r²SCAN run on AlGaNP (space group Pm), 1/1 SL finished: electronic density of states near the Fermi level (within about 0.4 eV) = 0.053 states/eV per atom